First-principles data

Task: estimate the HSE06 ΔSCF on r2SCAN geometries result for a nearest-neighbor Cl(O)–Cl(O) pair in sapphire (alumina) (charge 0, atom: Al with 4 O at 1.78 to 1.93 Å and 2 Cl at 2.28 to 2.30 Å, 2.3 Å from the defect) (remark: such values missed their lab check, which had only other elements).
Answer: change in aluminum 2p binding energy from its perfect-crystal value 0.23 eV